Computed values

compound	space group	system	functional	remark	result
Mo(110) with 3.6 O/nm² on the terrace	-	etch step *MoO + *O → MoO2(g) (the Mo is an adatom, and takes O from the terrace), 1.12 nm² surface cell	rev-vdW-DF2//r2SCAN+rVV10	not checked against measurements; the open-shell product is less sure	overall barrier (largest rise from any state to a later one, desorption included) 6.29 eV
MoCl5 adsorbed on amorphous SiO2 with 4.1 OH per nm²	-	coverage 0.69 per nm², intact	rev-vdW-DF2//r2SCAN+rVV10	the same calculation in r2SCAN+rVV10 missed its lab check; one small patch, and a learned potential made the glass; the surface is metastable, as it has a lower form	adsorption energy (negative if bound) -0.86 eV
substitutional defect I_Se in an unsupported 1T-PtSe2 sheet one monolayer thick	-	-	rev-vdW-DF2	a lower bound, as the guest's own compounds aren't counted; not checked against measurements	formation energy when neutral (Pt-rich, with I from solid I) 0.61 eV; formation energy when neutral (Se-rich, with I from solid I) 1.05 eV
otherwise clean Si(001)-(2×1) surface	-	reaction PHC(CH3)3* → PC(CH3)3* + H* (decomposition of an adsorbed fragment; the group's H moves to a surface Si atom that is three or more bonds from its site, and its P atom bonds to a surface Si atom that is two bonds from its site) at the two atoms of one dimer (Si-PHC(CH3)3 and Si-H), 2.36 nm² surface cell	r2SCAN+rVV10	-	zero-point correction to the activation barrier -0.09 eV; zero-point correction to the reaction energy -0.01 eV
CH2CHCCH* dissociation to CH2CHCC* and H* on the Mo/N termination of β-Mo2N(001)	-	-	rev-vdW-DF2	this method missed its lab check; the program warned about an electronic state	activation barrier from the adsorbed reactant 0.42 eV; energy of the transition state relative to the gas-phase reactant -3.23 eV
gaseous AlCl(SH)⁺	-	singlet, cation of: chloro(sulfanyl)aluminium	ωB97X-D3(BJ)	-	Hirshfeld charge on the Al atom 0.88 e; Hirshfeld charge on the Cl atom -0.01 e; Hirshfeld charge on the sulfanyl ligand 0.13 e
diamond-cubic Ge	-	phosphorus–phosphorus defect pair (P(Ge)–P(Ge)), most stable geometry for each charge state	r2SCAN meta-GGA	the pair may not be bound	transition level above valence band (+1/0) 0.15 eV; pressure coefficient of the transition level's height above the valence band (+1/0) 17 meV/GPa; pressure coefficient of the transition level's depth below the conduction band (+1/0) 30 meV/GPa
4H-SiC	#186	chromium substitutional on carbon, 4H structure, Cr relaxed from the quasi-cubic C site to an interstitial-like position next to the vacancy, defect charge +1, 3 unpaired spins, no electron-phonon scattering, defect density 1e20 cm^-3, 300 K, BTE-RTA	r2SCAN + T-matrix and Boltzmann transport	this method missed its lab check on dopants that give free carriers; the defect's scattering is probably a little low; leaves out scattering by the defect's spin or reorientation	phonon frequency (below which 50% of the heat is carried) 2.4 THz; phonon mean free path (below which 50% of the heat is carried) 2100 nm
Cu3AsS4	P-43m	r2SCAN structure	r2SCAN + spin-orbit coupling + Boltzmann transport with a constant relaxation time	the same calculation in r2SCAN missed its lab check on Hall coefficients for a constant mean free path; the mean Hall coefficient's sign depends on the scattering that is assumed	ordinary weak-field Hall coefficient at 295 K (negative if electron-like) -5.27 ×10⁻¹⁰ m³/C
amorphous InGaZnO_x (In/Ga/Zn molar ratio 1/3/6)	-	Ga atom (bonded to 4 O; 2.73 Å from the defect) (the higher in coupling of 2 such) at an O vacancy holding two H (charge +2; as one H on metal and a hydroxyl; the missing O was bonded to 1 Ga and 3 Zn; nearest metals Ga at 1.7 Å, Zn at 2.0 Å, Zn at 2.1 Å, Zn at 2.4 Å and Ga at 3.3 Å)	LAK on r2SCAN geometries	such values missed their lab check; a learned potential made the glass; includes a lasting rearrangement of the glass	quadrupole coupling C_Q of ⁷¹Ga 13.1 MHz
reduced-density amorphous InGaZnO4 (ρ = 5.24 g cm⁻³)	-	O atom (neighbours Zn at 1.97 Å (which has 4 O), Zn at 1.99 Å (4 O), In at 2.15 Å (4 O), In at 2.20 Å (6 O); 2.56 Å from the defect) at an O vacancy holding one H (charge +1; as H on metal; the missing O was bonded to 2 In and 1 Zn; nearest metals In at 2.0 Å, In at 2.1 Å, Zn at 2.2 Å, Zn at 3.1 Å and Ga at 3.2 Å)	r2SCAN ΔSCF	not checked against measurements; a learned potential made the glass; without the cell's charged background, about 0.2 eV higher per unit of positive charge	core-level O 1s binding-energy shift (relative to its element's mean in the defect-free film) 0.11 eV
CsCl-type SrCd	-	after r2SCAN structural relaxation	HSE06 + Boltzmann transport with a constant mean free path	the same calculation in r2SCAN missed its lab check	apparent carrier density from the size of the mean Hall coefficient at 295 K 7.96 ×10²² cm⁻³; Hall mobility at 295 K per nm of mean free path 0.572 cm²/(V s)
clean, distorted cubic TaN(100) surface	-	surface Ta atom (bonded to 4 N, and to N of the adsorbate; 0.6 Å below the adsorbate-free surface's top heavy atom) beside reacted trisilylamine (split into SiH2 (on N and Ta), 3 × H (on Ta) and H4NSi2 (on N and Ta)), adsorption density 0.65 nm⁻²	r2SCAN ΔSCF on r2SCAN+rVV10 geometries	its lab check passed, but had no case like this; the thin slab distorts; the surface is metastable, as it has a lower form; the slab is probably too thin, so it may be 0.4 eV off; its calibration, in a metal, may not carry over; other products may be lower	core-level Ta 4f7/2 binding energy (from the Fermi level, calibrated to one measured line) 23.62 eV
gaseous MoSF	-	name: fluorosulfidomolybdenum	ωB97M-V//ωB97X-D3(BJ)	not checked against measurements; a ground state's spin is unsure	adiabatic electron affinity 1.72 eV; anion vertical detachment energy 1.94 eV
Zn/Nb co-substituted wurtzite GaN with cation-site fractions of 25% Zn and 12.5% Nb	-	fully relaxed, single Ga30Zn12Nb6N48 SQS	DFT-LDA	not checked against measurements	longitudinal sound speed along c at open circuit 7.14 km/s
the gas-phase dissociative ionization e⁻ + GeCl2(SMe2) → GeCl(SMe2)⁺ + Cl + 2 e⁻	-	-	ωB97M-V//ωB97X-D3(BJ)	not checked against measurements	thermochemical threshold energy at 0 K 10.30 eV
intermetallic NiAl	#221	phosphorus trapped by the aluminum vacancy, P adjacent to 8 Ni and 6 Al, including the cost of creating the Al vacancy, relative to gas-phase P2 and pure aluminum	PBEsol on rescaled r2SCAN geometries	not checked against measurements	solution energy (without zero-point energy) -0.34 eV; solution energy (with zero-point energy from r2SCAN) -0.32 eV
amorphous In-Ga-Zn oxide (In:Ga:Zn = 4:2:3)	-	Ga atom (bonded to 4 O; 3.34 Å from the defect) at an O vacancy holding two H (charge +2; as one H on metal and a hydroxyl; the missing O was bonded to 4 In; nearest metals In at 2.1 Å, In at 2.3 Å, In at 2.6 Å, In at 2.6 Å and In at 3.3 Å)	LAK on r2SCAN geometries	such values missed their lab check; a learned potential made the glass	quadrupole coupling C_Q of ⁷¹Ga 20.3 MHz
the gas-phase dissociative ionization e⁻ + OsH3 → OsH2⁺ + H + 2 e⁻	-	-	r2SCAN-D4//ωB97X-D3(BJ)	not checked against measurements	thermochemical threshold energy at 0 K 11.52 eV
gas-phase reaction ScCl2(NHtBu) → ScCl2 + NHtBu	-	-	r2SCAN-D4//PBE0-D3(BJ)	not checked against measurements	bond dissociation enthalpy at 298 K 389.5 kJ/mol
the gas-phase dissociative electron attachment e⁻ + Cu(allyl) → Cu⁻ + allyl	-	-	B2GP-PLYP-D3(BJ)//ωB97X-D3(BJ)	not checked against measurements	thermochemical threshold energy at 0 K 0.78 eV
gaseous WCp2H	-	name: bis(cyclopentadienyl)hydridotungsten	binary-encounter-Bethe (BEB) theory on Hartree-Fock orbitals with an ωB97M-V threshold	not checked against measurements; Hartree-Fock's electronic state may differ from DFT's	electron-impact ionization rate coefficient (Maxwellian electrons, kT = 2 eV) 2.1e-15 m³/s; electron-impact ionization rate coefficient (Maxwellian electrons, kT = 3 eV) 1.1e-14 m³/s; electron-impact ionization rate coefficient (Maxwellian electrons, kT = 5 eV) 5.2e-14 m³/s; electron-impact ionization rate coefficient (Maxwellian electrons, kT = 10 eV) 2.2e-13 m³/s
vitreous As2Se3	-	reaction As-As + H2O → As-OH + H-As of one molecule with one As-As bond, at one 2.52 Å bond picked for a low transition state, with the attacked As bonded to 2 Se and 1 As, and the leaving As to 2 Se and 1 As at angles of 86° and 96° to the bond	r2SCAN+rVV10	barely checked against measurements; a learned potential made the glass; other bonds change too; probably about 0.2 eV too low, to judge by coupled cluster on molecules; the highest of 2 saddles	activation barrier (from the molecule's lowest state beside the bond) 0.72 eV
amorphous Al2O3 with 7.2 OH per nm²	-	Mo(CO)6 adsorbed on a full inhibitor layer of methanesulfonic acid (bound by MeSO3H + OH* → CH3SO3* + H2O; 3.6 per nm²), less one molecule per cell,, 1.11 nm² cell, gas at 10 Pa	transition-state theory on rev-vdW-DF2//r2SCAN+rVV10	not checked against measurements; one patch of a glass that a learned potential made; the slab has a lower form; with estimated vibrations	log10 of the equilibrium fractional coverage by the intact molecule, ignoring reactions (250 °C) -8.4
substitutional La on the Hf site with a paired O vacancy at the 180° domain boundary on the (010) plane in polar Pca2₁ HfO2	-	with the tetragonal pattern reversed and the polar layers in register, which is locally Pbca, charge +1, defect at (0, 0, 0) and (0.25, -0.25, -0.25) of the non-polar parent's cell, 3-fold O site, one defect per 53 Å² of wall, wall moving with oxygen staying in its cation tetrahedron	LDA on r2SCAN+rVV10 geometries	not checked against measurements	barrier for the same area of wall without the defect 1.975 eV
gaseous SiMe(vinyl)⁺	-	doublet, cation of: methyl(vinyl)silicon	ωB97X-D3(BJ)	-	Hirshfeld charge on the Si atom 0.68 e; Hirshfeld charge on the methyl ligand 0.13 e; Hirshfeld charge on the vinyl ligand 0.19 e; Hirshfeld spin population on the Si atom 0.74; Hirshfeld spin population on the methyl ligand 0.14; Hirshfeld spin population on the vinyl ligand 0.12
zinc-blende AlSb	-	interstitial oxygen atom, [defect] = 1×10²⁰ cm⁻³, q = -2, ignoring scattering from mobile carriers	HSE06 (partly with r2SCAN force constants) + T-matrix and Boltzmann transport	the same calculation in r2SCAN missed its lab check on dopants that give free carriers; the defect's scattering is probably a little low	mean phonon-defect scattering rate from the force-constant change alone (0.5 THz) 0.17 ns⁻¹; mean phonon-defect scattering rate from the force-constant change alone (1 THz) 3.2 ns⁻¹; mean phonon-defect scattering rate from the force-constant change alone (1.5 THz) 27 ns⁻¹; mean phonon-defect scattering rate from the force-constant change alone (2 THz) 90 ns⁻¹; mean phonon-defect scattering rate from the force-constant change alone (3 THz) 120 ns⁻¹
the gas-phase dissociative electron attachment e⁻ + MoCl(CO)3 → Mo(CO)3⁻ + Cl	-	-	CCSD(T)//ωB97X-D3(BJ)	not checked against measurements	thermochemical threshold energy at 0 K 2.23 eV
clean Ru(0001)	-	Cl atom (in ClGa; bonded to Ga) of reacted GaCl3 (split into ClGa (on Ru) and 2 × Cl (on Ru)), adsorption density 0.99 nm⁻²	r2SCAN ΔSCF on r2SCAN+rVV10 geometries	its lab check passed, but had no case like this; other products may be lower; a charge-transfer final state, so the main line may lie higher	core-level Cl 2p3/2 binding energy (from the Fermi level, calibrated to one measured line) 198.25 eV
bixbyite In2O3	Ia-3	N on O's site, neutral, 1 unpaired electron	PBEsol (partly with r2SCAN force constants) + T-matrix and Boltzmann transport	the same calculation in r2SCAN missed its lab check; leaves out scattering by the defect's spin or reorientation	threshold defect concentration (lowering the lattice thermal conductivity at 300 K by 10%) 1.4e+20 cm⁻³
transition state for diffusion of F into the Al-terminated γ-TiAl(110) surface	-	indices of the four-atom cell, 1.5 F atoms/nm², between its most stable site up to 2.15 Å deep and that 2.15 to 5 Å deep	rev-vdW-DF2	-	vibrational frequency of F in the fixed host (lower of two modes across the path) 323 cm⁻¹; vibrational frequency of F in the fixed host (higher of two modes across the path) 512 cm⁻¹
gas-phase ion-pair formation e⁻ + SiI(OMe)2 → SiI(OMe)⁻ + OCH3⁺ (rearranged) + e⁻	-	-	ωB97M-V//ωB97X-D3(BJ)	not checked against measurements	thermochemical threshold energy at 0 K 9.20 eV